| Crystal | System | Theory | Remark | IR band intensity per simulation cell (electric field along the surface normal) [km/mol] |
|---|---|---|---|---|
| low-cristobalite SiO₂(101) (single-silanol coverage: 4.9 nm⁻²) | band of the Si-O stretch of OH bonded to Ru and Si (one mode per cell) at the reacting site before the step O-Ru(EtCp)* + N2H4 → O-Ru(NHNH2)* + EtCpH (earlier: Ru(EtCp)(dmpd) binds at O-H and loses dmpd as Hdmpd; dmpd = 2,4-dimethylpentadienyl), cell area 1.6 nm² | r2SCAN+rVV10 | not checked against measurements | 40 |